DFT results

Crystal, Symmetry, Case, Functional, Remark, Computed smallest direct gap [eV], expt.
CoSCl, C2/m, -, HSE06, -, 2.543, -
CN2OSe2, P212121, at 2 GPa, sX-LDA, -, 1.379, -
In2Al6AsPSb6, Cm, "-4.5% biaxial strain in the (001) plane, other dimensions held", PBEsol, doubtful: the gap is so narrow that the bands may be crossed or inverted, 0.037, -
LaNaSeSO8, P3m1, on the lattice of LaAgSeSO8, HSE06, -, 5.894, -
Pb4Hg4S7Se, P3m1, -, r2SCANh, -, 0.671, -
15R-zinc sulfide, R3m, -, optB88-vdW, -, 2.122, "ZnS (β, F-43m): band gap = 3.6 eV (0 K)"
BiInTe3, R3m, on the lattice of BiAsTe3, HSE06+D3, -, 1.176, -
ordered In0.4Al0.6As0.6Sb0.4, Imm2, "+1.5% biaxial strain in the (001) plane, other dimensions held", PBE0, -, 1.556, -
Ca5B3O9F, Cm, -, HSE06, -, 6.021, -
ordered SnSe0.5Te0.5, Pmn21, -, r2SCAN, -, 0.994, -
C10H6B2F4N4, C2/m, at 6 GPa, LDA, -, 3.530, -
C4H5BrN2O, P-1, -, HSE06+D3(BJ), -, 5.126, -